{"formula": "HfSnSe2Te2", "sg": "P3m1", "xc": "rVV10", "B_0 [GPa]": 30}
{"formula": "Sc3MoSn2N2", "sg": "P3m1", "xc": "GGA-PBEsol", "B_0 [GPa]": 132}
{"formula": "Ta2WMo3", "sg": "P4/mmm", "xc": "GGA-PBEsol", "B_0 [GPa]": 264}
{"formula": "Li2BaCaAs2", "sg": "P-3m1", "xc": "MACE-MPA-0 (machine-learned potential)", "B_0 [GPa]": 41}
{"formula": "AgCu2PTe4", "sg": "I-42m", "xc": "GGA-PBEsol", "B_0 [GPa]": 59}
{"formula": "GaIn4AsN4", "sg": "Cm", "xc": "PET-OMat-S (machine-learned potential)", "B_0 [GPa]": 101}
{"formula": "Na2Mg2SbBi", "sg": "P4mm", "xc": "PET-OMat-S (machine-learned potential)", "B_0 [GPa]": 25}
{"formula": "CaLaLiS3", "sg": "C2/m", "xc": "GGA-PBEsol", "B_0 [GPa]": 52}
{"formula": "PbTi2SnO6", "sg": "Amm2", "xc": "GGA-PBEsol", "B_0 [GPa]": 71}
{"formula": "Cu2HgPbS2Te2", "sg": "Fmm2", "xc": "PET-MAD-S 1.6 (machine-learned potential)", "B_0 [GPa]": 53}
{"formula": "Sc4GaAl3N8", "sg": "R3m", "xc": "GGA-PBEsol", "B_0 [GPa]": 228}
{"formula": "BaSr2As2", "sg": "P-3m1", "xc": "GGA-PBEsol", "B_0 [GPa]": 31}
{"formula": "Rb2K2BeAsP", "sg": "R3m", "xc": "PBE0", "B_0 [GPa]": 17}
{"formula": "CSi7", "sg": "Amm2", "xc": "GGA-PBEsol", "B_0 [GPa]": 102}
{"formula": "TaRuCo", "sg": "P63/mmc", "xc": "HSE", "B_0 [GPa]": 292}
{"formula": "InCuHfSe3", "sg": "Cmcm", "xc": "GGA-PBEsol", "B_0 [GPa]": 42}